tetragonal HfCo2Si2 in No. 139 / LDA (remark: doubtful: it includes the strain energy of another functional's geometry) / energy of formation -0.86 eV/atom
NaBiTi2O6 in P4mm / MACE-MPA-0+D3(BJ) (machine-learned potential) / energy of formation -2.63 eV/atom
rhombohedral Ag3Si2 in No. 166 / RPA@r2SCAN / energy of formation 0.33 eV/atom
hexagonal MgScAu2 in No. 194 / LDA / energy of formation -0.77 eV/atom
tetragonal YCuSn in No. 129 / PET-OMat-S (machine-learned potential) / energy of formation -0.59 eV/atom
tetragonal RuRh2Al3 in No. 123 / r²SCAN / energy of formation -1.06 eV/atom
tetragonal IrAuSn4 in No. 123 / r2SCAN+SOC / energy of formation -0.17 eV/atom
trigonal Co2SnSi2 in No. 164 / rSCAN (remark: doubtful: it includes the strain energy of another functional's geometry) / energy of formation -0.04 eV/atom
SrAuZnGa2 in I-4m2 / PET-OMAD-S (machine-learned potential) / energy of formation -0.49 eV/atom
AuAgIn in F-43m / GGA-PBEsol / energy of formation -0.06 eV/atom
tetragonal SrCa2NSb in No. 123 / GAM / energy of formation -0.56 eV/atom
Ti2Ni5Pd in C222 / RPA@r2SCAN / energy of formation -0.39 eV/atom
tetragonal CaSnTe2 in No. 123 / vdW-DF3-opt2 / energy of formation -1.02 eV/atom
orthorhombic BaSrZnGe in No. 38 / r²SCAN / energy of formation -0.46 eV/atom
cubic PdGaAl in No. 216 / LDA / energy of formation -0.56 eV/atom
orthorhombic InAl2Sb3 in No. 31 / GGA-PBEsol / energy of formation -0.09 eV/atom